With r2SCANh, we obtain for WNdBO6 (P21) a formation energy of -2.88 eV per atom.